Simulation summary

PET-OMAD-S (machine-learned potential) run on Ga4NP3 [R3m] finished: volume per atom = 17.8 Å³ per atom